We ran r2SCAN on HSE06 geometries on a Sc$_{i}$ center in diamond cubic Si (charge +2, spin 1/2, about C3v symmetry, nucleus: Si with 4 Si at 2.34 to 2.48 Å and 1 Sc at 2.83 Å, 2.83 Å from the atom with the most spin, mean of 3 alike) (remark: the isotropic part lacks core polarization) and found that its Fermi-contact hyperfine coupling a for silicon-29 is -8.77 MHz and its silicon-29 dipolar hyperfine coupling constant (A∥ − A$_{iso}$)/2 is -8.10 MHz.